CsMgNbO4 [#216] / DFT (r2SCAN) / in-plane strain for the best match to a 4H-SiC(0001) substrate without symmetry breaking 0.4 % / MCIA on 4H-SiC(0001) (mismatch ≤ 2%) 33 Å² / in-plane strain for the best simple match to a 4H-SiC(0001) substrate without symmetry breaking 0.4 % / in-plane strain for the closest simple match to a 4H-SiC(0001) substrate 0.4 %